## HfGeN₂O (Cc), (010) slab, slab thickness = 9.3 Å
HSE06 hybrid DFT results
remark: doubtful: the cells may differ in a second way, such as a distortion that only some of them made, so their differences needn't come from the stated change
computed smallest direct gap: 2.708 eV

## Cd₃ZnSe₂Te₂ (Pmm2)
HSE06 hybrid DFT results
computed widest gap near the Fermi level: 1.347 eV
computed gap between filled and empty levels: 1.347 eV

## PtSTe (C2/m), V_Pt[0], supercell of 36 atoms
r²SCAN+D3(BJ) results
mean outward shift of the defect site's first shell of neighbours: 0.007 Å
largest shift of a host atom: 0.511 Å

## Ru₂Rh (P-3m1)
r²SCAN+SOC results
density of states within about 0.2 eV of the Fermi level: 0.971 states/eV per atom

## stannite Cu₂ZnSiTe₄ (I-42m), Ni_Zn, 1 in every 4 substituted
r2SCAN meta-GGA results
remark: doubtful: the moment doesn't fit the electron count, so bands are partly filled on this k-mesh
net spin moment of the cell: 1.333 μB
largest spin moment on one atom: 0.866 μB

## magnesium nitride (P6₃/mmc), (10-10) slab, slab thickness = 6.0 Å
HSE06 hybrid DFT results
computed band gap: 1.37 eV
observed: bulk Mg3N2 (anti-bixbyite, Ia-3): band gap = 2.8 eV

## ordered In₀.₆Ga₀.₄N (R3m)
DFT (PBEsol) results
shear modulus (Hill average): 64.34 GPa
Young's modulus (Hill average): 168.8 GPa
elastic constant C11: 248.1 GPa
elastic constant C12: 100.1 GPa
elastic constant C13: 87.69 GPa

## CoNi4 (R-3m), (10-11) surface, 6.3 Å film
r2SCAN meta-GGA results
density of states within about 0.2 eV of the Fermi level: 1.036 states/eV per atom
spin polarisation near the Fermi level: -71.91 %
largest spin moment on one atom: 2.024 μB

## Ag2ZnSiO4 (I-4), (100) surface, 9.9 Å film
r2SCAN meta-GGA results
mean distance to the nearest neighbour: 1.823 Å
distance between the film's outermost nuclei: 8.931 Å
shortest distance between two atoms: 1.615 Å

## Sc₅Pd₄Si₆ (C2/m), Mg_Sc (12-fold site), 1 in every 10 substituted
HISS+SOC results
density of states within about 0.4 eV of the Fermi level: 0.220 states/eV per atom

## SrMgLaIn, (110) film, roughly 14 Å in thickness, outermost In sites occupied by Hg
vdW-DF2 results
work function: 3.31 eV

## L12 Au₃Cu, Mn_Cu, x_Mn = 12.5%
HSE06 hybrid DFT results
density of states within about 0.4 eV of the Fermi level: 0.254 states/eV per atom
spin polarisation near the Fermi level: -1.63 %
net spin moment of the cell: 4.88 μB
largest spin moment on one atom: 4.615 μB